DFT results

Task: estimate the r2SCAN+rVV10 shifted to the HSE06 gap result for Na₂CuBr₄ (sodium copper bromide) (No. 12).
Answer: refractive index at long wavelengths 1.84, electronic permittivity 3.39, refractive index at 589 nm 1.96, birefringence at long wavelengths 0.206, birefringence at 589 nm 0.320 and onset of direct absorption at 1 per μm 2.41 eV